Within r²SCAN+rVV10, C10H14Cl2CoN2O2 (P-1) is found to have a C11 of 42.6 GPa, a C12 of 14.8 GPa, a C13 of 7.9 GPa, a C22 of 39.4 GPa, a C23 of 8.2 GPa and a C33 of 42.8 GPa.